Simulation summary

MACE-MPA-0 (machine-learned potential) gives BaFe2As4O14 [C2/c] (remark: not the ground state) a cell volume per atom of 14.7 Å^3/atom.
HSE06 gives Mn4Se3S [P-43m] (on the lattice of Mg4Se3S) a maximum site-projected spin moment of 4.552 Bohr magnetons.